Computed values

Compound & Symmetry & Functional & Bulk modulus K [GPa] \\
\hline
Sc4In3AlN8 & No. 160 & MACE-MPA-0 (machine-learned potential) & 190 \\
La2TeH4 & No. 166 & MACE-MPA-0 (machine-learned potential) & 60 \\